Simulation summary

## α-aluminum(III) oxide (No. 167), substitutional zinc impurity at the aluminum site, net charge -1 e
r2SCAN results
remark: such values missed their lab check
initial-state O 1s binding-energy shift from the perfect crystal (mean over 3 atoms 1.9 Å from the defect's centre): -0.68 eV
initial-state O 1s binding-energy shift from the perfect crystal (mean over 3 atoms 2.2 Å from the defect's centre): -0.90 eV
initial-state O 1s binding-energy shift from the perfect crystal (mean over 2 atoms 3.2 Å from the defect's centre): -0.36 eV

## monoclinic hafnium(IV) oxide, substitutional niobium impurity at the hafnium site, net charge +1 e
r2SCAN results
remark: such values missed their lab check
initial-state O 1s binding-energy shift from the perfect crystal (one atom 4.4 Å from the defect's centre): 0.29 eV

## alpha-quartz silicon(IV) oxide, silver in an interstitial position, net charge +1 e
r2SCAN results
remark: such values missed their lab check
initial-state O 1s binding-energy shift from the perfect crystal (one atom 3.5 Å from the defect's centre): 0.81 eV

## baddeleyite (zirconium(IV) oxide), native zirconium interstitial, net charge 0 e
r2SCAN results
remark: such values missed their lab check
initial-state O 1s binding-energy shift from the perfect crystal (one atom 2.4 Å from the defect's centre, the higher in value of 2 sorts there): 0.31 eV
initial-state O 1s binding-energy shift from the perfect crystal (one atom 3.2 Å from the defect's centre): -0.07 eV

## beta-Ga2O3 (C2/m), Sn on Ga's site, charge +1, on the Ga site with 6 O at 1.94 to 2.07 Å
r2SCAN results
remark: such values missed their lab check
initial-state O 1s binding-energy shift from the perfect crystal (mean over 3 atoms 2.0 Å from the defect's centre): 0.77 eV
initial-state O 1s binding-energy shift from the perfect crystal (mean over 3 atoms 2.1 Å from the defect's centre): 0.70 eV
initial-state O 1s binding-energy shift from the perfect crystal (one atom 3.4 Å from the defect's centre): 0.44 eV